DFT results

tetragonal Ti₃VRh₄ (I4/mmm) was studied in PET-OMat-S (machine-learned potential), where its bulk modulus B equals 186 GPa.